First-principles data

* gaseous Mo(NH2)2Cl2: ωB97M-V//ωB97X-D3(BJ) multiplicity of the electronic ground state 3
* gaseous Co(EtCp)(HCOO): ωB97M-V//ωB97X-D3(BJ) (remark: a ground state's spin is unsure) multiplicity of the electronic ground state 4